First-principles data

| Formula | Space group | Theory | Remark | Highest Γ-point phonon frequency [cm-1] |
|---|---|---|---|---|
| CsMgSb | P4/nmm | r2SCAN | without LO-TO splitting | 256 |
| LiNa2NbS4 | P-42m | PET-OMat-S (machine-learned potential) | without LO-TO splitting | 454 |